First-principles data

BLYP predicts that rhombohedral double perovskite Ba2BiTaO6 has a volume of 17 Å³/atom.
DFT-PBEsol gives IrNiCu4Ga4 (P4mm, #99) (under uniaxial strain of -1.5% in the [001] direction) a lattice constant a of 3.060 Å, a lattice constant c of 13.69 Å, a density of 10.16 g/cm³, a mean distance to the nearest neighbour of 2.533 Å, a shortest distance from Ga to its first shell of neighbours of 2.498 Å and a longest distance from Ga to its first shell of neighbours of 3.060 Å.
DFT-PBEsol predicts that ScSi2NbO8 (I-4m2, #119) (biaxial ε_∥ = -2.4%, (110) plane) has a hole mass (harmonic mean over directions) of 2.268 m_e, an energy relative to the unstrained cell of 13.51 meV/atom and a mean in-plane stress, positive in tension of -8.726 GPa.
DFT-r2SCAN gives Na4CuPdF8 (P-1, #2) (biaxial ε_∥ = +1.6%, (100) plane) a net moment of 0.1 μB/atom.
DFT-r2SCAN gives Si3Sn (P-4m2, #115) a lowest optical phonon at the zone centre (negative if imaginary) of 106.5 cm⁻¹.
DFT-r2SCAN predicts that TiNbSi4 (F222) (-1.6% uniaxial strain along [100]) has a density of states within about 0.2 eV of the Fermi level of 0.251 states/eV per atom.
DFT-PBEsol predicts that Si8C3Ge5 (Cm, #8) (biaxial ε_∥ = -1.2%, (001) plane) has a density of states within about 0.4 eV of the Fermi level of 0.178 states/eV per atom and a mean in-plane stress, positive in tension of -2.064 GPa.
MACE-MPA-0 (machine-learned potential) predicts that Ag2PbTiO4 (I-4m2, #119) has a lowest optical phonon at the zone centre (negative if imaginary) of -301.8 cm⁻¹.
MACE-MPA-0 (machine-learned potential) gives Pb3Ti2O7 (I4/mmm) a lowest optical phonon at the zone centre (negative if imaginary) of -138.9 cm⁻¹.
MACE-MPA-0 (machine-learned potential) gives Ta2Nb4C3 (C2/m, #12) (ordered C2/m structure with 44% unlike-atom pairs) an energy of formation of -0.6 eV/atom.
DFT-r2SCAN gives ScBN2 (Cm, #8) a calculated smallest direct gap of 1.007 eV.
PET-OMat-S (machine-learned potential) gives CuNiO2 (Pmmm) a volume of 9 Å³/atom.
DFT-PBE predicts that TiVO4 (I-4m2, #119) (16 GPa) has a density of states within about 0.2 eV of the Fermi level of 0.427 states/eV per atom, a spin polarisation near the Fermi level of 87.28 % and a largest spin moment on one atom of 0.964 μB.
PBE+D3(BJ) predicts that VPt2Se4Te2 (C2/m) (-0.8% uniaxial strain along [010]) has a volume of 22 Å³/atom.
vdW-DF2 predicts that MnCoPtNi (Pmmm, #47) (biaxial ε_∥ = +3%, (001) plane) has a volume of 14 Å³/atom.
DFT-PBE predicts that ScAlN2 (I4_1/amd, #141) has a volume of 10 Å³/atom.